Simulation summary

formula	symmetry	functional	result
Ba2LaRhO6	Fm-3m	r²SCAN	interband ε2 (0.5 eV) 1.0; interband ε2 (0.75 eV) 0.12; interband ε2 (1 eV) 0.06; interband ε2 (1.25 eV) 0.82; interband ε2 (1.5 eV) 1.6; interband ε2 (2 eV) 6.6
Sr2MgIr4Sn3	P-4m2	r²SCAN	interband ε2 (0.5 eV) 59; interband ε2 (0.75 eV) 41; interband ε2 (1 eV) 29; interband ε2 (1.25 eV) 26; interband ε2 (1.5 eV) 21; interband ε2 (2 eV) 18
CuSnP2	I-42d	r²SCAN	interband ε2 (0.5 eV) 14; interband ε2 (0.75 eV) 23; interband ε2 (1 eV) 13; interband ε2 (1.25 eV) 8.2; interband ε2 (1.5 eV) 4.9; interband ε2 (2 eV) 2.5
YCu12	I4/mmm	r²SCAN	interband ε2 (0.5 eV) 151; interband ε2 (0.75 eV) 88; interband ε2 (1 eV) 37; interband ε2 (1.25 eV) 23; interband ε2 (1.5 eV) 14; interband ε2 (2 eV) 11
Y2IrAu	P4/mmm	r²SCAN	interband ε2 (0.5 eV) 32; interband ε2 (0.75 eV) 23; interband ε2 (1 eV) 20; interband ε2 (1.25 eV) 7.0; interband ε2 (1.5 eV) 6.7; interband ε2 (2 eV) 6.9
Ca2Mg3Ga	Cm	r²SCAN	interband ε2 (3 eV) 5.4; interband ε2 (5 eV) 3.3
GdPd3	Pm-3m	r²SCAN	interband ε2 (3 eV) 23; interband ε2 (5 eV) 11
Mg14ZnSb	P-6m2	r²SCAN	interband ε2 (0.5 eV) 182; interband ε2 (0.75 eV) 117; interband ε2 (1 eV) 81; interband ε2 (1.25 eV) 55; interband ε2 (1.5 eV) 36; interband ε2 (2 eV) 17
BaCuBi2	Cmcm	r2SCAN+rVV10	interband ε2 (0.5 eV) 30; interband ε2 (0.75 eV) 14; interband ε2 (1 eV) 13; interband ε2 (1.25 eV) 13; interband ε2 (1.5 eV) 11; interband ε2 (2 eV) 11
NbCo4Ag	F-43m	r²SCAN	interband ε2 (3 eV) 19; interband ε2 (5 eV) 8.6
Y2RhPd	Fm-3m	r²SCAN	interband ε2 (3 eV) 8.2; interband ε2 (5 eV) 10
Y6GeS5	C2/m	r²SCAN	interband ε2 (3 eV) 4.9; interband ε2 (5 eV) 4.4
Mg2Ir5PtB2	P4/mbm	r²SCAN	interband ε2 (3 eV) 13; interband ε2 (5 eV) 8.6
Sr3Pt7Ag2	R-3m	r²SCAN	interband ε2 (0.5 eV) 43; interband ε2 (0.75 eV) 24; interband ε2 (1 eV) 27; interband ε2 (1.25 eV) 34; interband ε2 (1.5 eV) 32; interband ε2 (2 eV) 22
EuRh3B2	P6/mmm	r²SCAN	interband ε2 (3 eV) 11; interband ε2 (5 eV) 7.6
Ca2Pd3ZnGa4	P-4m2	r²SCAN	interband ε2 (3 eV) 4.6; interband ε2 (5 eV) 5.8
ordered Ba0.5Sr0.5Cu	P-6m2	r2SCAN+rVV10	interband ε2 (0.5 eV) 64; interband ε2 (0.75 eV) 36; interband ε2 (1 eV) 22; interband ε2 (1.25 eV) 20; interband ε2 (1.5 eV) 20; interband ε2 (2 eV) 6.6
MnPdPt4As	P4/mmm	r²SCAN	interband ε2 (3 eV) 15; interband ε2 (5 eV) 7.0
Rh4Ga3Sn	I4/mmm	r²SCAN	interband ε2 (0.5 eV) 20; interband ε2 (0.75 eV) 13; interband ε2 (1 eV) 15; interband ε2 (1.25 eV) 17; interband ε2 (1.5 eV) 16; interband ε2 (2 eV) 15
KPd2P2	C2/m	r²SCAN	interband ε2 (0.5 eV) 0.58; interband ε2 (0.75 eV) 2.2; interband ε2 (1 eV) 5.1; interband ε2 (1.25 eV) 4.3; interband ε2 (1.5 eV) 3.6; interband ε2 (2 eV) 11
YAgAu	P4/nmm	r²SCAN	interband ε2 (0.5 eV) 29; interband ε2 (0.75 eV) 11; interband ε2 (1 eV) 9.8; interband ε2 (1.25 eV) 14; interband ε2 (1.5 eV) 23; interband ε2 (2 eV) 17
Li2Mg2PdCuSn2	P-4m2	r²SCAN	interband ε2 (3 eV) 28; interband ε2 (5 eV) 5.8
CaNi6Ge4	P-6m2	r²SCAN	interband ε2 (0.5 eV) 72; interband ε2 (0.75 eV) 61; interband ε2 (1 eV) 31; interband ε2 (1.25 eV) 22; interband ε2 (1.5 eV) 21; interband ε2 (2 eV) 20
MnRhZn6	P-6m2	r²SCAN	interband ε2 (0.5 eV) 57; interband ε2 (0.75 eV) 41; interband ε2 (1 eV) 37; interband ε2 (1.25 eV) 29; interband ε2 (1.5 eV) 22; interband ε2 (2 eV) 17